Simulation summary

| compound | symmetry | system | method | remark | result |
|---|---|---|---|---|---|
| rhombohedral AlLaO3 | R-3c, rhombohedral | +3% strain applied along the [0001] axis | SevenNet-l3i5+D3(BJ) (machine-learned potential) | - | strain energy 10.02 meV per atom; σ_uniaxial (tensile > 0) 9.720 GPa |
| Ni3PdSi4 | Pm, monoclinic | ε_biax = +1.5% in the (100) plane | GFN1-xTB (tight binding) | doubtful: it relaxed to a cell whose proportions differ from the given one's by over 8% | strain energy 2.443 meV per atom; mean in-plane stress σ_∥ (positive = tensile) 1.296 GPa |
| rock-salt LiCl | - | (111) plane strained biaxially by +3%, remaining dimensions unchanged | DFT-LDA | - | strain energy 7.956 meV per atom; mean in-plane stress σ_∥ (positive = tensile) 2.606 GPa |
| Ba3GeO5 | I4/mcm, tetragonal | ε_biax = +1.5% in the (001) plane | rigid-ion Morse (force field) | - | strain energy 2.028 meV per atom; mean in-plane stress σ_∥ (positive = tensile) 1.202 GPa |
| Ti2CaBaO6 | P4/mmm, tetragonal | ε_biax = -2.4% in the (110) plane | PET-OMat-S (machine-learned potential) | - | strain energy 16.30 meV per atom; mean in-plane stress σ_∥ (positive = tensile) -9.120 GPa |
| Ti3SrBa2O9 | Cmmm, orthorhombic | uniaxial ε_[100] = +1.6%, ε_⊥ = 0 | SevenNet-l3i5 (machine-learned potential) | - | strain energy 2.986 meV per atom; σ_uniaxial (tensile > 0) 4.587 GPa |
| ReMo3S8 | P-6m2, hexagonal | ε_biax = +2.4% in the (0001) plane | PBE+D3(BJ) | - | strain energy 12.06 meV per atom; mean in-plane stress σ_∥ (positive = tensile) 4.426 GPa |
| Cu10Hg2Sb4S13 | I-42m | +1% biaxial strain in the (001) plane | GGA-PBEsol | - | strain energy 0.902 meV per atom; mean in-plane stress σ_∥ (positive = tensile) 0.827 GPa |